Q: What does r2SCAN+rVV10 give for an unsupported 6-cation-layer slab model of the (111) surface of cubic fluorite CeO2 (Fm-3m) (1×2 cell, bare, doped with 2 Gd for Ce and 1 O vacancy per 102 Å² cell, dopants in the second cation layer) (remark: not checked against measurements)?
A: The solution energy (taking up bixbyite Gd2O3 and giving off fluorite CeO2) is 0.140 eV per Gd and the change on doping in the vacuum-level step (face near the dopants minus far face) is -0.43 eV.

Q: What does r2SCAN on r2SCAN+rVV10 geometries give for a freestanding (001)-oriented monoclinic ZrO2 (P21/c) thin film with a thickness of 6 cation layers (2×1 cell, bare, doped with 2 Gd for Zr and 1 O vacancy per 54 Å² cell, dopants in the second cation layer) (remark: not checked against measurements; includes a lasting rearrangement of the host)?
A: The solution energy (taking up bixbyite Gd2O3 and giving off monoclinic ZrO2) is -0.127 eV per Gd and the change on doping in the vacuum-level step (face near the dopants minus far face) is -0.55 eV.

Q: What does PBEsol on r2SCAN+rVV10 geometries give for a free-standing (-111) film of 6 cation layers cut from monoclinic (P21/c) HfO2 (bare, doped with 2 Gd for Hf and 1 O vacancy per 44 Å² cell, dopants in the second cation layer) (remark: not checked against measurements; includes a move of the O vacancy to the surface)?
A: The solution energy (taking up bixbyite Gd2O3 and giving off monoclinic HfO2) is 0.280 eV per Gd and the change on doping in the vacuum-level step (face near the dopants minus far face) is -0.32 eV.

Q: What does r2SCAN on r2SCAN+rVV10 geometries give for a free-standing (111) film of 6 cation layers cut from polar orthorhombic (Pca21) Hf0.5Zr0.5O2 (polar axis c, Hf and Zr in alternate planes, with 1 × (OH⁻ added on the positive face and H⁺ added on the negative face), doped with 2 Gd for Hf and 1 O vacancy per 45 Å² cell, dopants in the outermost cation layer at the polarization's positive face) (remark: not checked against measurements; includes a lasting rearrangement of the host)?
A: The solution energy (taking up bixbyite Gd2O3 and giving off monoclinic HfO2) is -0.918 eV per Gd.